1. Hf(NH2)F2 adsorbed on the Hf/N termination of HfN(100): rev-vdW-DF2 closest Hf(ads)–N(surf) contact 2.22 Å, shortest Hf-Hf bond length at the adsorbate/surface interface 3.19 Å, closest F(ads)–Hf(surf) contact 2.14 Å, closest N(ads)–Hf(surf) contact 2.25 Å, longest hafnium-fluorine bond length in the adsorbate 2.10 Å, length of the Hf–N bond in the adsorbed state 2.19 Å